| Formula | Space group | Theory | Volume [Å³/atom] |
|---|---|---|---|
| Ga4P3SCl | Pnma | r2SCAN+D4 | 21 |